DFT results

Task: estimate the PET-OMAD-S+D3(BJ) (machine-learned potential) result for Ca3Ag3Sb2As (P-62m).
Answer: shear modulus (VRH average) 38.17 GPa, Hill Young's modulus EH 96.21 GPa, elastic stiffness c11 113.2 GPa, elastic stiffness c12 43.23 GPa, elastic stiffness c13 45.65 GPa and elastic stiffness c33 106.6 GPa

Task: estimate the MACE-MPA-0 (machine-learned potential) result for Pd3PtGe2Si2 (Pm).
Answer: shear modulus (VRH average) 49.41 GPa, Hill Young's modulus EH 131.8 GPa, frequency of the highest optical mode at Γ in the computed cell 314.9 cm⁻¹, energy of mixing ΔE_mix (reference states: Pd2GeSi and Pt2GeSi, both in space group Pmn21) -1.649 meV atom⁻¹, νH 0.334 and longitudinal acoustic velocity (polycrystalline average) 4.567 km/s

Q: What does PBE+D3(BJ) give for Cd2TeSe (P-4m2)?
A: The shear modulus (VRH average) is 12.82 GPa, the Hill Young's modulus EH is 35.04 GPa, the energy of mixing ΔE_mix (reference states: CdTe and CdSe, both in space group F-43m) is 12.96 meV atom⁻¹, the νH is 0.367, the longitudinal acoustic velocity (polycrystalline average) is 3.300 km/s and the polycrystalline transverse sound velocity is 1.512 km/s.

Q: What does DFT-PBEsol give for CuAu-ordered CuGaSe2 (remark: doubtful)?
A: The shear modulus (VRH average) is 29.14 GPa, the Hill Young's modulus EH is 76.91 GPa, the elastic stiffness c11 is 114.7 GPa, the elastic stiffness c12 is 39.10 GPa, the elastic stiffness c13 is 58.93 GPa and the elastic stiffness c33 is 96.69 GPa.

Q: What does PET-OMat-S (machine-learned potential) give for VTaNbC3 (Imm2)?
A: The shear modulus (VRH average) is 173.0 GPa and the Hill Young's modulus EH is 432.0 GPa.

Task: estimate the PET-OMat-S (machine-learned potential) result for TaNb2 (Fmmm).
Answer: shear modulus (VRH average) 13.82 GPa, Hill Young's modulus EH 40.38 GPa, νH 0.461, longitudinal acoustic velocity (polycrystalline average) 4.155 km/s, polycrystalline transverse sound velocity 1.116 km/s and elastic Debye temperature θD 143.9 K

Q: What does PET-OMat-S (machine-learned potential) give for AlGa5As4Sb2 (P1)?
A: The shear modulus (VRH average) is 35.01 GPa, the Hill Young's modulus EH is 86.50 GPa, the frequency of the highest optical mode at Γ in the computed cell is 331.3 cm⁻¹, the energy of mixing ΔE_mix (reference states: Al3As2Sb and Ga3As2Sb, both in space group Imm2) is -1.414 meV atom⁻¹, the νH is 0.235 and the empirically estimated Vickers hardness is 5.286 GPa.

Task: estimate the PET-OMAD-S (machine-learned potential) result for Ta2WMo2 (C2/m).
Answer: shear modulus (VRH average) 76.28 GPa, Hill Young's modulus EH 206.4 GPa, νH 0.353, longitudinal acoustic velocity (polycrystalline average) 4.718 km/s, polycrystalline transverse sound velocity 2.247 km/s and elastic Debye temperature θD 297.3 K

Task: estimate the DFT-PBE result for Ba6SiGeI4 (Fdd2).
Answer: shear modulus (VRH average) 10.35 GPa and Hill Young's modulus EH 26.04 GPa

Q: What does SevenNet-0 (machine-learned potential) give for Hf4Zr3Al (P-6m2)?
A: The shear modulus (VRH average) is 12.84 GPa, the Hill Young's modulus EH is 36.91 GPa, the elastic stiffness c11 is 118.2 GPa, the elastic stiffness c12 is 91.99 GPa, the elastic stiffness c13 is 92.15 GPa and the elastic stiffness c33 is 105.7 GPa.

Task: estimate the PET-OMat-S (machine-learned potential) result for InGa2P2As (Imm2).
Answer: shear modulus (VRH average) 37.71 GPa, Hill Young's modulus EH 94.49 GPa, νH 0.253, empirically estimated Vickers hardness 5.695 GPa, longitudinal acoustic velocity (polycrystalline average) 4.978 km/s and polycrystalline transverse sound velocity 2.863 km/s

Task: estimate the SevenNet-l3i5 (machine-learned potential) result for Pd2Ni3 (C2/m).
Answer: shear modulus (VRH average) 54.60 GPa and Hill Young's modulus EH 149.0 GPa

Task: estimate the MACE-MPA-0 (machine-learned potential) result for HfNiGeSi (Pmn2_1).
Answer: shear modulus (VRH average) 24.28 GPa and Hill Young's modulus EH 67.26 GPa

Task: estimate the DFT-PBEsol result for Mg2CdZn3O6 (Cm).
Answer: shear modulus (VRH average) 36.39 GPa, Hill Young's modulus EH 99.66 GPa, frequency of the highest optical mode at Γ in the computed cell 571.6 cm⁻¹, energy of mixing ΔE_mix (reference states: MgZnO2 and CdZnO2, both in space group R3m) -5.967 meV atom⁻¹, νH 0.369 and longitudinal acoustic velocity (polycrystalline average) 5.902 km/s

Task: estimate the DFT (LDA) result for ordered Mg0.6Zn0.4O (C2/m).
Answer: shear modulus (VRH average) 108.1 GPa and Hill Young's modulus EH 271.9 GPa

Q: What does DFT-PBEsol give for Mo3InTe3 (P6_3/m) (remark: doubtful)?
A: The shear modulus (VRH average) is 25.97 GPa, the Hill Young's modulus EH is 64.80 GPa, the elastic stiffness c11 is 49.69 GPa, the elastic stiffness c12 is 19.42 GPa, the elastic stiffness c13 is 29.02 GPa and the elastic stiffness c33 is 207.1 GPa.

Task: estimate the MEAM (force field) result for Co6Pd (C2/m).
Answer: shear modulus (VRH average) 96.07 GPa, Hill Young's modulus EH 252.5 GPa, νH 0.314, longitudinal acoustic velocity (polycrystalline average) 6.176 km/s, polycrystalline transverse sound velocity 3.214 km/s and elastic Debye temperature θD 471.2 K

Task: estimate the PBEsol+D3 result for Hg2ZnTe3 (Imm2).
Answer: shear modulus (VRH average) 17.99 GPa, Hill Young's modulus EH 48.89 GPa, νH 0.359, longitudinal acoustic velocity (polycrystalline average) 3.264 km/s, polycrystalline transverse sound velocity 1.533 km/s and elastic Debye temperature θD 164.1 K

Q: What does PET-OMat-S (machine-learned potential) give for FeCu4Al5 (C2/m)?
A: The shear modulus (VRH average) is 60.48 GPa and the Hill Young's modulus EH is 153.9 GPa.

Task: estimate the DFT-PBE result for half-Heusler LiZnAs (F-43m).
Answer: shear modulus (VRH average) 40.20 GPa, Hill Young's modulus EH 96.95 GPa, elastic stiffness c11 101.7 GPa, elastic stiffness c12 31.53 GPa, elastic stiffness c44 44.02 GPa and νH 0.206

In the lab, AlCu3 (bcc, Im-3m) shows a Young's modulus of 81.4 GPa (polycrystal, 873 K).
Task: estimate the PET-OMat-S (machine-learned potential) result for L12 AlCu3 (Pm-3m).
Answer: shear modulus (VRH average) 46.47 GPa, Hill Young's modulus EH 123.5 GPa, alloy formation energy referenced to the Fm-3m phases of aluminum and copper -183.6 meV atom⁻¹, νH 0.329, longitudinal acoustic velocity (polycrystalline average) 5.003 km/s and polycrystalline transverse sound velocity 2.527 km/s

Task: estimate the DFT-PBE result for Zn3CdO4 (P-43m).
Answer: shear modulus (VRH average) 31.99 GPa, Hill Young's modulus EH 88.10 GPa, frequency of the highest optical mode at Γ in the computed cell 493.2 cm⁻¹, energy of mixing ΔE_mix (reference states: CdO and ZnO, both in space group F-43m) 22.46 meV atom⁻¹, νH 0.377 and longitudinal acoustic velocity (polycrystalline average) 5.293 km/s

Task: estimate the EAM (force field) result for Co9Cu (Amm2).
Answer: shear modulus (VRH average) 66.01 GPa, Hill Young's modulus EH 176.7 GPa, νH 0.338, longitudinal acoustic velocity (polycrystalline average) 5.535 km/s, polycrystalline transverse sound velocity 2.737 km/s and elastic Debye temperature θD 408.9 K

Q: What does SevenNet-l3i5 (machine-learned potential) give for VPd3Ni2Ge3 (Amm2) (remark: doubtful: it relaxed to a cell whose proportions differ from the given one's by over 8%)?
A: The shear modulus (VRH average) is 36.31 GPa, the Hill Young's modulus EH is 101.6 GPa, the frequency of the highest optical mode at Γ in the computed cell is 279.7 cm⁻¹, the νH is 0.399, the longitudinal acoustic velocity (polycrystalline average) is 4.857 km/s and the polycrystalline transverse sound velocity is 1.992 km/s.

Experiment gives Ag (Fm-3m) a shear modulus of 29 GPa (fcc), a Young's modulus of 80 GPa (fcc, 293 K), a C11 of 124 GPa (fcc, 298 K), a C12 of 89.4 GPa (single crystal) and a C44 of 45.4 GPa (cubic, 298 K).
Task: estimate the PET-MAD-S 1.6 (machine-learned potential) result for fcc Ag.
Answer: shear modulus (VRH average) 30.06 GPa, Hill Young's modulus EH 80.57 GPa, elastic stiffness c11 107.1 GPa, elastic stiffness c12 72.35 GPa and elastic stiffness c44 43.40 GPa

Q: What does DFT-PBEsol give for LiCuAl10O16 (P2/m)?
A: The shear modulus (VRH average) is 108.2 GPa, the Hill Young's modulus EH is 276.8 GPa, the frequency of the highest optical mode at Γ in the computed cell is 815.4 cm⁻¹ and the energy of mixing ΔE_mix (reference states: LiAl5O8 and CuAl5O8, both in space group Pmna) is 2.612 meV atom⁻¹.

Q: What does SevenNet-0 (machine-learned potential) give for HfZrTiGeO8 (P2)?
A: The shear modulus (VRH average) is 38.76 GPa, the Hill Young's modulus EH is 108.1 GPa, the frequency of the highest optical mode at Γ in the computed cell is 804.9 cm⁻¹, the energy of mixing ΔE_mix (reference states: HfZrTi2O8 and HfZrGe2O8, both in space group P2) is 4.092 meV atom⁻¹, the νH is 0.395 and the longitudinal acoustic velocity (polycrystalline average) is 6.336 km/s.

Q: What does PET-OMAD-S (machine-learned potential) give for ordered Ta0.25Nb0.75P (C2)?
A: The shear modulus (VRH average) is 97.24 GPa, the Hill Young's modulus EH is 247.8 GPa, the frequency of the highest optical mode at Γ in the computed cell is 390.8 cm⁻¹ and the energy of mixing ΔE_mix (reference states: NbP and TaP, both in space group I41md) is -1.808 meV atom⁻¹.

Q: What does PET-OMat-S (machine-learned potential) give for CuAu-ordered GaSb0.5As0.5 (P-4m2)?
A: The shear modulus (VRH average) is 33.04 GPa, the Hill Young's modulus EH is 81.66 GPa, the energy of mixing ΔE_mix (reference states: GaSb and GaAs, both in space group F-43m) is 26.52 meV atom⁻¹, the νH is 0.236, the longitudinal acoustic velocity (polycrystalline average) is 4.289 km/s and the polycrystalline transverse sound velocity is 2.522 km/s.

Task: estimate the PET-OMat-S (machine-learned potential) result for ordered Sn0.25Si0.75C (P-43m).
Answer: shear modulus (VRH average) 149.5 GPa, Hill Young's modulus EH 351.0 GPa, frequency of the highest optical mode at Γ in the computed cell 786.6 cm⁻¹, energy of mixing ΔE_mix (reference states: SiC and SnC, both in space group F-43m) 97.42 meV atom⁻¹, νH 0.174 and empirically estimated Vickers hardness 22.57 GPa

Task: estimate the PET-OMat-S (machine-learned potential) result for HfNbW2C3 (R3m).
Answer: shear modulus (VRH average) 93.22 GPa, Hill Young's modulus EH 250.2 GPa, elastic stiffness c11 462.5 GPa, elastic stiffness c12 161.9 GPa, elastic stiffness c13 162.6 GPa and elastic stiffness c33 473.1 GPa

Task: estimate the PET-OMat-S (machine-learned potential) result for Ti3W3Al2C4 (P-3m1).
Answer: shear modulus (VRH average) 121.3 GPa, Hill Young's modulus EH 299.0 GPa, elastic stiffness c11 331.8 GPa, elastic stiffness c12 97.17 GPa, elastic stiffness c13 118.7 GPa and elastic stiffness c33 344.0 GPa